DFT results

## Rb2NiP2 (Cmcm)
r2SCAN+rVV10 results
heat of formation: -0.6 eV per atom